Li2Ag2SeTe in P-6m2 / HSE06 / computed bandgap energy 0.5 eV
B1 calcium selenide / HSE06 / computed bandgap energy 3.0 eV [lab value: band gap 3.85 eV (NaCl type, single crystal, 2 K, indirect, X conduction band to Γ valence band)]
Hf5ZrO6 in P-6 / r2SCAN / near-Fermi-level density of states (DOS, window half-width ≈ 0.4 eV) 0.042 states/eV per atom / highest zone-center phonon frequency of the computed cell 550.5 cm^-1 / ZrO–HfO mixing energy (P-62m endmembers as reference) -3.761 meV/atom
ScFe in Pm-3m / HSE06 / near-Fermi-level density of states (DOS, window half-width ≈ 0.2 eV) 0.986 states/eV per atom / spin polarization P close to the Fermi level -49.89 % / largest atomic spin magnetic moment 3.040 μB